Crystal, Space group, Case, Method, Remark, Result
interstitial F in amorphous In-Zn oxide (In:Zn = 2:1), -, "at a site where it rests at charge -1 as a fluoride ion, with F bonded to Zn at 2.16 Å, In at 2.25 Å, In at 2.35 Å, Fermi level at the conduction band minimum, against ½F2", HISS, a learned potential made the glass; not checked against measurements; one site in one model; includes a lasting rearrangement of the glass, ΔEf (charge -1) -3.55 eV
(001)-oriented polar orthorhombic HfO2 (space group Pca2_1) between short-circuited (110)-oriented tungsten electrodes, -, "8 cation planes thick, bcc W strained to fit the film, abrupt single-domain model, polarization counted from cubic fluorite, with 1 O removed for each outermost cation at its top interface, polarized toward the top interface", TASK on r2SCAN+rVV10 geometries, not checked against measurements, "through-thickness electric field in the film (positive along P, negative against it) -6.5 MV/cm"
low quartz (silicon dioxide), -, "defect pair of substitutional C on the Si site and substitutional F on the O site, net spin 0 μB at charge +1 and 1 μB at charge 0, in a metastable form at charge 0", HISS, "other motions may carry the capture; such barriers missed their lab check, and real ones can be far lower", "Marcus-theory energy barrier to electron capture, initial charge +1 0.06 eV"
otherwise clean (110)-oriented GaSb surface, -, "reaction H* + H* → H2(g) (recombinative desorption) at two bonded surface atoms (Ga-H and Sb-H), 1.58 nm² cell", ωB97M-V//r2SCAN+rVV10, r2SCAN+rVV10 missed its lab check on barriers, reaction barrier 1.41 eV; barrier for the back reaction of the adsorbed products 1.45 eV
amorphous In-Ga oxide (In:Ga = 1:1), -, "In atom (bonded to 5 O at 2.03 to 2.49 Å), defect-free, quenched sample 7", r2SCAN with semicore states, "such values missed their lab check, which had only other elements; a learned potential made the glass", nuclear quadrupole interaction constant C_Q(¹¹⁵In) 288 MHz
"Pt(MeCp)Me3 adsorbed on Si(100)-(2×1), with one NH2 and one H on each dimer, and every NH2 on the same side of the row", -, "coverage 0.85 per nm², intact", RPBE-D3//r2SCAN+rVV10, not checked against measurements, ΔE_ads (negative means binding) -0.66 eV
Cu, Fm-3m, "Mn-Mn pair (Mn on Cu's site), 108-site supercell", RPBE on rescaled r2SCAN geometries, "not checked against measurements; only an order of magnitude, with no vibrational entropy", "log₁₀ K_pair at 100 °C (dilute-limit equilibrium ratio of pair concentration to the product of isolated-solute concentrations, all per host atom) 1.8; log₁₀ K_pair at 400 °C (dilute-limit equilibrium ratio of pair concentration to the product of isolated-solute concentrations, all per host atom) 1.6"
NbAl3 (niobium trialuminide), "I4/mmm, #139", "one P atom captured by the Al monovacancy, the lowest of the inequivalent Al sites, P next to 8 Al and 4 Nb", DFT-r2SCAN, -, P Bader charge -1.62 e; phosphorus atomic volume V from Bader partitioning 21.6 Å³
Ni (nickel), "Fm-3m, #225", "freestanding (100) thin film (t = 1.21 nm), 7 atomic layers", r2SCAN on rescaled PBEsol geometries, -, "largest atomic moment, m_max 0.81 Bohr magnetons; lowest site magnetic moment (largest moment taken as positive) 0.74 Bohr magnetons; net magnetic moment per 7-atom cell (sum of atomic moments) 5.34 Bohr magnetons"
"the aqueous conversion of [La(HSO4)(H2O)7]²⁺ (square antiprismatic, singlet, ligand bound by 1 sulfuryl O, protonated at sulfuryl O) to [La(HSO4)(H2O)8]²⁺ (capped square antiprismatic, singlet, ligand bound by 1 sulfuryl OH, protonated at coordinated sulfuryl O)", -, "balanced by liquid water; ligand, in any protonation state: sulfate", ωB97M-V/SMD//B3LYP-D4 with no outer waters, not checked against measurements, standard-state Gibbs free energy change (25 °C) 18.1 kJ mol⁻¹
"(Na, Al)-codoped w-ZnO with Na on 4.17% and Al on 4.17% of cation sites", -, "stress-free, one quasi-random Zn44Na2Al2O48 cell, lowest unconstrained path found for polarization reversal in 48 formula units", DFT (LDA), not checked against measurements, energy barrier for polarization reversal 57.4 meV per formula unit
the gas-phase protolysis MoCl3I2 + HI → MoCl2I3 + HCl, -, -, r2SCAN-D4//ωB97X-D3(BJ), the same calculation in ωB97M-V missed its lab check on transition metals' reaction enthalpies, heat of reaction ΔH at 298 K 1.7 kJ mol⁻¹